First-principles data

RPBE predicts that InP (indium monophosphide) [No. 216] ((111)[11-2] shear at a constant hydrostatic pressure of 4 GPa, other stress components relaxed, stress and strain relative to the hydrostatic state) has a true shear stress τ at γ = 1.4% of 0.33 GPa, a true shear stress τ at γ = 3.5% of 0.79 GPa, a true shear stress τ at γ = 7% of 1.47 GPa, a true shear stress τ at γ = 10.5% of 2.04 GPa, a true shear stress τ at γ = 14% of 2.51 GPa and a true shear stress τ at γ = 17.5% of 2.89 GPa.
DFT (PBEsol) gives an ordered alloy with Ge on 1 of 8 Si sites in Si [Fd-3m] (neutral Si7Ge cell of symmetry P-43m, in shear on (111) along [11-2], other stresses relaxed) a true shear stress τ at γ = 1.4% of 0.72 GPa, a true shear stress τ at γ = 3.5% of 1.73 GPa, a true shear stress τ at γ = 7% of 3.21 GPa, a true shear stress τ at γ = 10.5% of 4.36 GPa, a true shear stress τ at γ = 14% of 5.24 GPa and a true shear stress τ at γ = 17.5% of 5.81 GPa.